DFT results

Formula  Space group  System  Functional  Result
AgFeCl3  C2221  -  r2SCAN+rVV10  ρ_calc 4.42 g/cm3; decomposition energy (negative if stable) 59 meV atom⁻¹; cohesive energy 3.30 eV per atom
Li14Si3B3  Pm  -  PBE  theoretical electronic band gap 0.00 eV
Rb₂K₂Au₉  R3̄m  -  r2SCAN  ρ_calc 10.16 g/cm3; decomposition energy (negative if stable) 17 meV atom⁻¹; cohesive energy 2.92 eV per atom; Fermi-level density of states 0.30 per eV per atom
KCr₂O₄  P2/m  -  r2SCAN  ρ_calc 3.74 g/cm3; decomposition energy (negative if stable) 57 meV atom⁻¹; cohesive energy 4.97 eV per atom; Fermi-level density of states 0.55 per eV per atom
ZnMnSe2  P-4m2  start: HSE06  DFT (HSE06)  HSE06 starting-point band gap for G0W0 3.00 eV
LaZnSb  P4/nmm  -  r2SCAN  net magnetic moment μ 0.00 Bohr magnetons per atom
ThIrGe  Pnma  -  r2SCAN  ρ_calc 13.38 g/cm3; cohesive energy 6.61 eV per atom; Fermi-level density of states 0.934 per eV per atom
PtSnSb2  Immm  -  PBE  ρ_calc 8.57 g/cm3; decomposition energy (negative if stable) 37 meV atom⁻¹; cohesive energy 3.84 eV per atom; Fermi-level density of states 0.398 per eV per atom